Computed values

NiAs-type CoSb in P63/mmc by r2SCAN => net magnetic moment 0.00 μB per atom
WMoRe$_4$C$_4$ in No. 187 by r2SCAN => net magnetic moment 0.00 μB per atom